Simulation summary

Task: estimate the HSE result for a (110) film of ZnAl3 (about 8 Å thick ({100} on the underlying cubic axes), with In for the outermost Al).
Answer: theoretical band gap 0.00 eV

Q: What does vdW-DF3-opt1 give for Li substituting for Cu in YCuOSe in P4/nmm (1 in 8) (remark: doubtful: it includes the strain energy of another functional's geometry)?
A: The substitution energy is -1.92 eV.

Q: What does optB88-vdW give for TaW3S8 in Imm2?
A: The density of states within about 0.4 eV of the Fermi level is 0.241 states/eV per atom.

Q: What does r2SCAN+rVV10 give for the point defect I_i^{0} in SrHOI in #186 (32-atom supercell)?
A: The net spin moment of the cell is 1 μB and the largest spin moment on one atom is 0.345 μB.

Q: What does GGA-PBEsol give for the point defect Ta_Mo in γ-MoC (sublattice concentration 1/18)?
A: The substitution energy is -0.13 eV.

Task: estimate the r²SCAN result for Sn2InZr in #123.
Answer: density of states within about 0.2 eV of the Fermi level 0.530 states/eV per atom and mean Fermi velocity 5.503 10⁵ m/s

Task: estimate the r²SCAN result for VTi3S8 in #71.
Answer: energy of formation -1.28 eV/atom

Q: What does r²SCAN give for a neutral Zn vacancy in Sc4AgCu2Zn in R-3m (32-atom cell, from the pure elements)?
A: The defect formation energy is 1.50 eV.

Task: estimate the CAM-B3LYP result for the point defect v_Zn^{0} (site 2 of 2) in ZnCdO2 in #160 (32-atom supercell).
Answer: theoretical gap between filled and empty levels 1.173 eV, net spin moment of the cell 2 μB and largest spin moment on one atom 0.539 μB

Q: What does PET-MAD-S 1.6 (machine-learned potential) give for the point defect Sb_Mg^{0} in MgCaSb2 in #59 (32-atom cell, μi = μi(pure element))?
A: The defect formation energy is 2.33 eV.

Q: What does AM05 give for the (101) surface of RhPd5 in P4/mmm (5.3 Å film)?
A: The density of states within about 0.2 eV of the Fermi level is 2.215 states/eV per atom.

Q: What does GGA-PBEsol give for ScBN2(001) surface in #12 (d_slab = 4.9 Å)?
A: The density of states within about 0.2 eV of the Fermi level is 0.150 states/eV per atom.